Computed values

LC-ωPBE-D3(BJ)/SMD//B3LYP-D4 with no outer waters predicts that the aqueous conversion of [Sc(C4H3O6)(H2O)4] (distorted capped trigonal prismatic, singlet, ligand bound by 1 alcohol O and 2 carboxyl O, protonated at alcohol O) to [Sc(C4H4O6)(OH)(H2O)3] (octahedral, singlet, ligand bound by 2 carboxyl O, protonated at alcohol O ×2) (balanced by liquid water; ligand, in any protonation state: L-tartrate) (remark: not checked against measurements) has a standard Gibbs energy change at 25 °C of 16.2 kJ mol⁻¹.
r2SCAN-D4/SMD//B3LYP-D4 with no outer waters gives the aqueous conversion of [VF2(OH)(H2O)3] (octahedral, triplet) to [VF2(OH)(H2O)2] (trigonal bipyramidal, triplet) (equation balanced using liquid H2O) (remark: not checked against measurements) a standard Gibbs energy change at 25 °C of 5.5 kJ mol⁻¹.
LC-ωPBE-D3(BJ)/SMD//B3LYP-D4 with no outer waters predicts that the aqueous conversion of [MoO(C5H7O2)(OH)2(H2O)] (distorted octahedral, doublet, ligand bound by 2 carbonyl O) to [MoO(C5H7O2)(OH)2] (square pyramidal, doublet, ligand bound by 2 carbonyl O) (balanced by liquid water; ligand, in any protonation state: acetylacetonate) (remark: not checked against measurements) has a standard Gibbs energy change at 25 °C of -6.5 kJ mol⁻¹.
r2SCAN-D4/SMD//B3LYP-D4 with no outer waters predicts that the aqueous conversion of [Sc(C6H4O2)(H2O)4]⁺ (octahedral, singlet, ligand bound by 2 phenolic O) to [Sc(C6H4O2)(H2O)5]⁺ (pentagonal bipyramidal, singlet, ligand bound by 2 phenolic O) (balanced by liquid water; ligand, in any protonation state: catecholate) (remark: not checked against measurements) has a standard Gibbs energy change at 25 °C of 1.1 kJ mol⁻¹.
PBE0-D3(BJ)/SMD//B3LYP-D4 with no outer waters predicts that the aqueous conversion of [Ti(NH3)(H2O)6]⁴⁺ (capped trigonal prismatic, singlet) to [Ti(NH3)(H2O)7]⁴⁺ (square antiprismatic, singlet) (equation balanced using liquid H2O) (remark: not checked against measurements) has a standard Gibbs energy change at 25 °C of 9.4 kJ mol⁻¹.
LC-ωPBE-D3(BJ)/SMD//B3LYP-D4 with no outer waters predicts that the aqueous conversion of [La(H3SiO4)(OH)(H2O)6]⁺ (square antiprismatic, singlet, ligand bound by 1 O, protonated at O ×3) to [La(H3SiO4)(OH)(H2O)5]⁺ (capped trigonal prismatic, singlet, ligand bound by 1 O, protonated at O ×3) (balanced by liquid water; ligand, in any protonation state: silicate) (remark: not checked against measurements) has a standard Gibbs energy change at 25 °C of 2.8 kJ mol⁻¹.
PBE0-D3(BJ)/SMD//B3LYP-D4 with no outer waters gives the aqueous conversion of [Ti(NO3)(H2O)5]²⁺ (pentagonal bipyramidal, doublet, ligand bound by 2 O) to [Ti(NO3)(H2O)6]²⁺ (square antiprismatic, doublet, ligand bound by 2 O) (balanced by liquid water; ligand, in any protonation state: nitrate) (remark: not checked against measurements) a standard Gibbs energy change at 25 °C of 27.7 kJ mol⁻¹.
PBE0-D3(BJ)/SMD//B3LYP-D4 with no outer waters gives the aqueous conversion of [Pb(C2H3O2)(OH)(H2O)] (roughly seesaw, singlet, ligand bound by 2 carboxyl O) to [Pb(C2H3O2)(OH)] (trigonal pyramidal, singlet, ligand bound by 2 carboxyl O) (balanced by liquid water; ligand, in any protonation state: acetate) (remark: not checked against measurements) a standard Gibbs energy change at 25 °C of -2.3 kJ mol⁻¹.
ωB97M-V/SMD//B3LYP-D4 with no outer waters predicts that the aqueous conversion of [AsO(C6H4O2)]⁻ (trigonal pyramidal, singlet, ligand bound by 2 phenolic O) to [AsO(C6H5O2)(OH)]⁻ (trigonal pyramidal, singlet, ligand bound by 1 phenolic O, protonated at phenolic O) (balanced by liquid water; ligand, in any protonation state: catecholate) (remark: not checked against measurements) has a standard Gibbs energy change at 25 °C of 14.2 kJ mol⁻¹.
PBE0-D3(BJ)/SMD//B3LYP-D4 with no outer waters predicts that the aqueous conversion of [Ce(SO3)(H2O)7]⁺ (capped square antiprismatic, doublet, ligand bound by 2 O) to [Ce(SO3)(H2O)8]⁺ (tricapped trigonal prismatic, doublet, ligand bound by 1 O) (balanced by liquid water; ligand, in any protonation state: sulfite) (remark: not checked against measurements) has a standard Gibbs energy change at 25 °C of 13.4 kJ mol⁻¹.
r2SCAN-D4/SMD//B3LYP-D4 with no outer waters predicts that the aqueous conversion of [Cu(C4H4O4)(H2O)]⁻ (distorted T-shaped, singlet, ligand bound by 2 carboxyl O) to [Cu(C4H4O4)(H2O)2]⁻ (T-shaped, singlet, ligand bound by 1 carboxyl O) (balanced by liquid water; ligand, in any protonation state: succinate) (remark: not checked against measurements) has a standard Gibbs energy change at 25 °C of 10.6 kJ mol⁻¹.
r2SCAN-D4/SMD//B3LYP-D4 with no outer waters gives the aqueous conversion of [Fe(C5H7O2)2(H2O)2]⁺ (octahedral, sextet, ligand bound by 4 carbonyl O) to [Fe(C5H7O2)2(H2O)]⁺ (trigonal bipyramidal, sextet, ligand bound by 4 carbonyl O) (balanced by liquid water; ligand, in any protonation state: acetylacetonate) (remark: not checked against measurements) a standard Gibbs energy change at 25 °C of 22.4 kJ mol⁻¹.
PBE0-D3(BJ)/SMD//B3LYP-D4 with no outer waters predicts that the aqueous conversion of [Ce(C6H15NO3)(H2O)5]³⁺ (capped square antiprismatic, doublet, ligand bound by 3 alcohol OH and 1 amine N, protonated at coordinated alcohol O ×3) to [Ce(C6H15NO3)(H2O)6]³⁺ (bicapped square antiprismatic, doublet, ligand bound by 3 alcohol OH and 1 amine N, protonated at coordinated alcohol O ×3) (balanced by liquid water; ligand, in any protonation state: triethanolamine) (remark: not checked against measurements) has a standard Gibbs energy change at 25 °C of 20.2 kJ mol⁻¹.
LC-ωPBE-D3(BJ)/SMD//B3LYP-D4 with no outer waters predicts that the aqueous conversion of [InBr2(H2O)4]⁺ (octahedral, singlet) to [InBr2(H2O)5]⁺ (pentagonal bipyramidal, singlet) (equation balanced using liquid H2O) (remark: not checked against measurements) has a standard Gibbs energy change at 25 °C of 30.8 kJ mol⁻¹.
r2SCAN-D4/SMD//B3LYP-D4 with no outer waters predicts that the aqueous conversion of [Cd(C4H4O6)(OH)(H2O)2]⁻ (distorted octahedral, singlet, ligand bound by 2 alcohol OH and 1 carboxyl O, protonated at coordinated alcohol O ×2) to [Cd(C4H3O6)(H2O)4]⁻ (trigonal prismatic, singlet, ligand bound by 1 alcohol O and 1 carboxyl O, protonated at alcohol O) (balanced by liquid water; ligand, in any protonation state: L-tartrate) (remark: not checked against measurements) has a standard Gibbs energy change at 25 °C of 1.2 kJ mol⁻¹.
r2SCAN-D4/SMD//B3LYP-D4 with no outer waters predicts that the aqueous conversion of [Bi(NH3)3(H2O)5]³⁺ (distorted dodecahedral, singlet) to [Bi(NH3)3(H2O)2]³⁺ (square pyramidal, singlet) (equation balanced using liquid H2O) (remark: not checked against measurements) has a standard Gibbs energy change at 25 °C of 2.6 kJ mol⁻¹.
r2SCAN-D4/SMD//B3LYP-D4 with no outer waters predicts that the aqueous conversion of [VO2(C2H5NO2)2(H2O)]⁺ (trigonal bipyramidal, singlet, ligand bound by 2 carboxyl O, protonated at amine N ×2) to [VO2(C2H5NO2)2]⁺ (tetrahedral, singlet, ligand bound by 2 carboxyl O, protonated at amine N ×2) (balanced by liquid water; ligand, in any protonation state: glycinate) (remark: not checked against measurements) has a standard Gibbs energy change at 25 °C of -1.4 kJ mol⁻¹.